Q: What does r2SCAN give for LuRu2Ga2B (space group P4/mmm, tetragonal)?
A: The computed band gap is 0.0 eV.